DFT results

Compound, Space group, System, Functional, Remark, Maximum local spin moment [Bohr magnetons]
Ca₂MnN₃, "P1̄, no. 2", "(001)-oriented surface, 11.5 Å film", DFT (r2SCAN), -, 0.895
NpO2F2, R-3m, -, rev-vdW-DF2, -, 1.089
Sr2FeAuO6, R-3, "(11-20) surface, 5.6 Å film", DFT (PBEsol), not the ground state, 2.089
As₂BaMnO₈, "C2/m, no. 12", "(100)-oriented surface, 8.1 Å film", PBEsol+U, not the ground state, 2.725